First-principles data

According to PET-OMAD-S (machine-learned potential), AuInSb2 (space group Cmmm) has a frequency of the lowest Γ-point optical mode (negative values denote imaginary frequencies) of 48.68 cm⁻¹.
According to r²SCAN-L, GeSi3 (space group P-6m2) ((0001) plane strained biaxially by -3%, remaining dimensions unchanged) has a strain-induced change in total energy of 29.00 meV atom⁻¹ and a direction-averaged in-plane stress σip (positive for tension) of -7.925 GPa.
According to HSE06+D3(BJ), Y3N2 (space group R-3m) has a frequency of the lowest Γ-point optical mode (negative values denote imaginary frequencies) of 96.49 cm⁻¹.
According to hybrid DFT (HSE06), In2Ga2BNP4 (space group Cm) has an average nearest-neighbor distance for gallium atoms of 2.210 Å and an average nearest-neighbor distance for indium atoms of 2.371 Å.